First-principles data

TiB2 (titanium diboride) (P6/mmm), at the lattice parameters of MgB2
functional: r2SCAN meta-GGA
density of states within about 0.2 eV of the Fermi level: 0.133 states/eV per atom